Calculations on a complex of N replacing O and a H interstitial (N(O)–H(i)) in monoclinic hafnium dioxide (O sublattice position coordinated by 4 Hf atoms, mean separation 2.20 Å, total spin magnetization 1 μB (charge state -1), 0 μB (charge state -2), metastable state of the -1 defect) with HISS (remark: one charge is never the lowest (negative U); the pair isn't bound at some charges; the host also self-traps holes; such values missed their lab check) yield a vertical emission energy for recombination of a valence band hole with the defect in charge state -2 of 1.57 eV and a vertical hole photoionization energy of the defect in charge state -1 of 5.59 eV.